Computed values

Formula & Symmetry & Case & Theory & Result & measured \\
\hline
Ca$_{2}$ZnTe$_{2}$S & Immm & - & GGA-PBEsol & computed minimum direct band gap 1.461 eV & - \\
cubic trisodium antimonide & Fm-3m & -0.5% strain applied along the [001] axis & vdW-DF-cx & computed minimum direct band gap 0.498 eV & Na3Sb (hexagonal, P63/mmc): band gap = 1.1 eV (n-type photocathode) \\
SrMgPO4F & C2/c & - & HSE06 hybrid DFT & computed minimum direct band gap 7.393 eV; isotropic shear modulus μ (Hill approximation) 47.25 GPa; polycrystalline Young's modulus (Hill) 121.5 GPa; polycrystalline Poisson's ratio ν (Hill average) 0.286; longitudinal sound speed in the polycrystalline material 6.427 km s⁻¹; polycrystalline shear wave velocity 3.519 km s⁻¹ & - \\
BaBeSbH & P3m1 & on the lattice of SrBeSbH & HSE06 hybrid DFT & computed minimum direct band gap 2.653 eV & - \\
Pb6SSe5 & C2/m & +1% biaxial strain in the (100) plane & HISS & computed minimum direct band gap 0.932 eV; total energy per atom referenced to zero strain 1.460 meV/atom; average of the two in-plane principal stresses (tension taken as positive) 0.809 GPa & - \\
In$_{3}$GaAl$_{2}$As$_{6}$ & P3m1 & - & HSE06 hybrid DFT & computed minimum direct band gap 0.857 eV & - \\
Ag$_{2}$InGaSe$_{2}$Te$_{2}$ & C2 & - & HSE06 hybrid DFT & computed minimum direct band gap 1.137 eV & - \\
CaLaAsTe & R3m & - & DFT-LDA & computed minimum direct band gap 1.218 eV & - \\